We ran PBEsol on rescaled r2SCAN geometries on cleavage fracture on (111) planes in indium monoarsenide (#216) (cut between atomic planes 2.65 Å apart, with In outermost on one side and As on the other) (remark: not checked against measurements) and found that its peak cohesive stress in unrelaxed cleavage, approximated by the stress at r2SCAN's peak-stress opening is 12.6 GPa. We ran r2SCAN on cleavage fracture on (111) planes in boron nitride (#216) (cut between atomic planes 1.56 Å apart, with B outermost on one side and N on the other) (remark: not checked against measurements) and found that its σ_max of the rigid traction–separation curve is 100.2 GPa and its crack opening at the maximum of the traction–separation curve is 0.5 Å.